Computed values

- reactant complex of the gas-phase protolysis SiH(N(CH3)2)3 + HCOOH → Si(N(CH3)2)3(OCHO) + H2, in the singlet electronic state: PW6B95-D3(BJ)//ωB97X-D3(BJ) (remark: not checked against measurements) enthalpy change from the free reactants at 298 K -41.0 kJ/mol
- reactant adduct in the vapor-phase protolysis step Ga(C2H5)3 + CH3SH → Ga(C2H5)2(CH3S) + C2H6, in the singlet electronic state: PW6B95-D3(BJ)//ωB97X-D3(BJ) (remark: not checked against measurements) enthalpy change from the free reactants at 298 K -45.7 kJ/mol
- the product complex of the gas-phase ligand exchange Rh(C2H4)2(acac) + Si2H6 → RhH(C2H4)2 + CH3C(O)CHC(CH3)OSiH2SiH3, singlet; acac: acetylacetonate: r2SCAN-D4//ωB97X-D3(BJ) (remark: not checked against measurements) enthalpy change from the free reactants at 298 K -86.8 kJ/mol
- reactant adduct in the vapor-phase protolysis step AlCl3 + CH3CH2OH → Al(CH3CH2O)Cl2 + HCl, in the singlet electronic state: PBE0-D3(BJ)//ωB97X-D3(BJ) (remark: not checked against measurements) enthalpy change from the free reactants at 298 K -134.8 kJ/mol
- post-reaction complex of the gas-phase protolysis AlCl2F + HF → AlClF2 + HCl, in the singlet electronic state: PW6B95-D3(BJ)//ωB97X-D3(BJ) (remark: not checked against measurements) enthalpy change from the free reactants at 298 K -68.3 kJ/mol
- product-side complex along the gas-phase abstraction path from CrO2Cl2 + CH3 to CrO2Cl + CH3Cl, total electron spin 1/2: ωB97M-V//ωB97X-D3(BJ) (remark: not checked against measurements) enthalpy change from the free reactants at 298 K -179.1 kJ/mol
- reactant complex of the gas-phase ligand exchange AlH(CH3)2 + Al(N(CH3)2)3 → Al(N(CH3)2)(CH3)2 + AlH(N(CH3)2)2, in the singlet electronic state: PW6B95-D3(BJ)//ωB97X-D3(BJ) (remark: not checked against measurements) enthalpy change from the free reactants at 298 K -146.0 kJ/mol
- intermediate in the gas-phase ligand-exchange reaction RhCl(PF3)2 + SiH(CH3)3 → RhH(PF3)2 + SiCl(CH3)3, S = 0, has the new Rh–H bond and the Rh–Cl bond to be cleaved, lacks the other reacting bonds: r2SCAN-D4//ωB97X-D3(BJ) (remark: not checked against measurements) enthalpy change from the free reactants at 298 K -106.4 kJ/mol